First-principles data

Task: estimate the r2SCAN+rVV10 result for BaLa2Se4 (space group I-42d, tetragonal) (at 600 K).
Answer: κ_lat (a axis) 0.82 W/(m K), κL along b 0.82 W/(m K) and κph ∥ c 0.88 W/(m K)

Task: estimate the r2SCAN+rVV10 result for Cr3MoSe8 (space group Pm) (at 600 K) (remark: metallic, and in good metals electrons carry most of the heat; the lattice part leaves out scattering by electrons, so may be too high).
Answer: κL 10 W/(m K), kL (no isotope scattering) 10 W/(m K), κL at 100 nm grain size 6.7 W/(m K), phonon thermal diffusivity Dph 5.1 mm²/s, isochoric heat capacity per unit volume 2.00 MJ/(m³ K) and heat-capacity-weighted relative anharmonic linewidth (% of phonon frequency) 1.4

Q: What does r2SCAN+rVV10 give for Ba6Te2Se3S (space group C2/m, monoclinic) (at 600 K)?
A: The κL is 1.5 W/(m K), the kL (no isotope scattering) is 1.5 W/(m K), the κL at 100 nm grain size is 1.2 W/(m K), the phonon thermal diffusivity Dph is 1.4 mm²/s, the isochoric heat capacity per unit volume is 1.09 MJ/(m³ K) and the heat-capacity-weighted relative anharmonic linewidth (% of phonon frequency) is 4.9.

Q: What does DFT-r2SCAN give for scheelite-type silver pertechnetate (space group I41/a, tetragonal) (at 300 K)?
A: The κL is 0.93 W/(m K), the kL (no isotope scattering) is 0.93 W/(m K), the κL at 100 nm grain size is 0.89 W/(m K), the phonon thermal diffusivity Dph is 0.39 mm²/s, the isochoric heat capacity per unit volume is 2.36 MJ/(m³ K) and the heat-capacity-weighted relative anharmonic linewidth (% of phonon frequency) is 6.9.

Task: estimate the DFT-r2SCAN result for RbNa5Be8O11 (space group P-1, triclinic) (at 300 K).
Answer: κL 1.4 W/(m K), kL (no isotope scattering) 1.4 W/(m K), κL at 100 nm grain size 1.4 W/(m K), phonon thermal diffusivity Dph 0.56 mm²/s, isochoric heat capacity per unit volume 2.56 MJ/(m³ K) and heat-capacity-weighted relative anharmonic linewidth (% of phonon frequency) 5.4

Task: estimate the DFT-r2SCAN result for DyWB4 (space group Pbam, orthorhombic) (at 600 K).
Answer: κ_lat (a axis) 14 W/(m K), κL along b 13 W/(m K) and κph ∥ c 18 W/(m K)

Task: estimate the DFT-r2SCAN result for Ba2CaB2S6 (space group C2/m, monoclinic) (at 300 K).
Answer: κ_lat (a axis) 1.5 W/(m K), κL along b 1.3 W/(m K) and κph ∥ c 1.1 W/(m K)

Q: What does DFT-r2SCAN give for Hf3ZrO8 (space group P1, triclinic) (at 300 K)?
A: The κ_lat (a axis) is 8.7 W/(m K), the κL along b is 10 W/(m K) and the κph ∥ c is 9.3 W/(m K).

Q: What does DFT-r2SCAN give for Mg2VN3 (space group Cmc21, orthorhombic) (at 600 K)?
A: The κ_lat (a axis) is 14 W/(m K), the κL along b is 16 W/(m K) and the κph ∥ c is 18 W/(m K).

Q: What does r2SCAN+U give for MnFeGaO4 (space group Imma, orthorhombic) (at 600 K)?
A: The κ_lat (a axis) is 7.1 W/(m K), the κL along b is 7.0 W/(m K) and the κph ∥ c is 7.4 W/(m K).

Q: What does DFT-r2SCAN give for Tl2Cu2NpS4 (space group C2/m, monoclinic) (at 300 K)?
A: The κL is 0.68 W/(m K), the kL (no isotope scattering) is 0.68 W/(m K), the κL at 100 nm grain size is 0.59 W/(m K), the phonon thermal diffusivity Dph is 0.39 mm²/s, the isochoric heat capacity per unit volume is 1.73 MJ/(m³ K) and the heat-capacity-weighted relative anharmonic linewidth (% of phonon frequency) is 5.5.

Q: What does DFT-r2SCAN give for AgBi2RuO8 (space group Cmmm, orthorhombic) (at 600 K) (remark: metallic, and in good metals electrons carry most of the heat; the lattice part leaves out scattering by electrons, so may be too high)?
A: The κL is 3.7 W/(m K), the kL (no isotope scattering) is 3.7 W/(m K), the κL at 100 nm grain size is 3.0 W/(m K), the phonon thermal diffusivity Dph is 1.2 mm²/s, the isochoric heat capacity per unit volume is 3.01 MJ/(m³ K) and the heat-capacity-weighted relative anharmonic linewidth (% of phonon frequency) is 6.3.

Q: What does DFT-r2SCAN give for YScO2(O2) (space group Cm, monoclinic) (at 600 K)?
A: The κ_lat (a axis) is 6.4 W/(m K), the κL along b is 5.7 W/(m K) and the κph ∥ c is 5.2 W/(m K).

Q: What does DFT-r2SCAN give for MgNbOsAl (space group F-43m, cubic) (at 300 K)?
A: The κL is 14 W/(m K), the kL (no isotope scattering) is 14 W/(m K), the κL at 100 nm grain size is 8.7 W/(m K), the phonon thermal diffusivity Dph is 5.8 mm²/s, the isochoric heat capacity per unit volume is 2.38 MJ/(m³ K) and the heat-capacity-weighted relative anharmonic linewidth (% of phonon frequency) is 0.61.

Q: What does DFT-r2SCAN give for Mn2CoGe (space group Imm2, orthorhombic) (at 600 K) (remark: metallic, and in good metals electrons carry most of the heat; the lattice part leaves out scattering by electrons, so may be too high)?
A: The κ_lat (a axis) is 3.6 W/(m K), the κL along b is 3.5 W/(m K) and the κph ∥ c is 2.8 W/(m K).

Q: What does DFT-r2SCAN give for gittinsite (CaZrSi2O7) (at 300 K)?
A: The κ_lat (a axis) is 3.3 W/(m K), the κL along b is 2.5 W/(m K) and the κph ∥ c is 4.0 W/(m K).